First-principles data

[DFT-PBEsol] La4Te2SeS5 [P1]: enthalpy of formation = -1.7 eV/atom